DFT results

* regular Sn-Al bond with added 2 F near the interface of amorphous Al2O3 on SnO(001), 0.7 Å from interface 1 on the SnO side: HSE06+D3(BJ) (remark: one site in one model; not checked against measurements) E_b relative to 2 free F atoms (positive if bound), at fixed charge q = 0 8.74 eV, binding energy relative to 2 free F atoms (positive if bound), Fermi level at the VBM of SnO 8.74 eV, dissociation energy into 2 free F atoms, Fermi level at midgap of SnO 8.74 eV, dissociation energy into 2 free F atoms, Fermi level at the CBM of SnO 8.74 eV
* oxygen vacancy with 2 incorporated fluorine atoms near the interface of amorphous ZrO2 on amorphous Al2O3, 0.1 Å into the a-Al2O3 from interface 1: DFT (r2SCAN) (remark: one site in one model; the defect moves or rebonds away from this site; a lower structure may be missing; includes a wider rearrangement of the stack; its depth differs with its charge; not checked against measurements) binding energy against dissociation into 2 free F atoms (positive = bound), at E_F = E_V of amorphous ZrO2 4.63 eV